hybrid DFT (HSE06) run on LaSc3GaN5 (#160), on the lattice of YSc3GaN5 finished: computed energy gap = 0.70 eV
DFT (PBEsol) run on SrSnF6 (R-3m) finished: static dielectric constant κ = 17.9
DFT (PBEsol) run on ScAgCuIn (#216) finished: bulk elastic modulus = 105 GPa
r2SCAN+D4 run on NaLaTe2 (R-3m) (remark: without LO-TO splitting) finished: highest optical phonon frequency at Γ = 158 cm-1